compound; system; functional; remark; lowest-energy charge state with the Fermi level at the valence-band maximum of orthorhombic HfO2 [e]; stable charge state (EF at CBM of orthorhombic HfO2) [e]
an O vacancy near the interface of orthorhombic HfO2(100) on amorphous Al2O3; 2.1 Å into the orthorhombic HfO2 from interface 2, at a site bonded to 3 Hf; TASK; "one site in one model; shallow levels aren't counted"; 2; -2